Simulation summary

Crystal, Symmetry, Case, Theory, Remark, Result, experiment
cubic Sr2Si, #225, -, SevenNet-l3i5 (machine-learned potential), -, bulk modulus 29 GPa, -
SnHfTe4, #123, at 1 GPa, GGA-PBEsol, -, density of electronic states g(E) within roughly 0.2 eV on either side of the Fermi level 0.621 states/eV per atom, -
Ge3SSeTe, #44, -, GGA-PBE, doubtful: the gap is so narrow that the bands may be crossed or inverted, calculated smallest valence-to-conduction band gap at the same k-point 0.018 eV, -
bcc Fe, -, -, GGA-PBE, -, density of electronic states g(E) within roughly 0.2 eV on either side of the Fermi level 0.963 states/eV per atom; mean Fermi velocity ⟨vF⟩ 3.947 10⁵ m/s; spin polarization ratio near the Fermi energy 47.38 %; maximum local spin moment 2.232 Bohr magnetons, "ordered moment 2.18 μB (for Fe, net of 3d and 4s parts, neutron diffraction)"
MoWSb2I2, #187, -, LDA, -, enthalpy of formation 0.27 eV atom⁻¹, -
gray antimony (Sb), -, "+2% biaxial strain in (0001), no Poisson relaxation", PBE+D3(BJ), doubtful, density of electronic states g(E) within roughly 0.2 eV on either side of the Fermi level 0.062 states/eV per atom, -
ZrLi5P3, #15, -, LDA, doubtful: it includes the strain energy of another functional's geometry, enthalpy of formation -0.81 eV atom⁻¹, -
NiPdPtMn, #47, -, optB86b-vdW, -, mean atomic volume 13.5 Å³/atom, -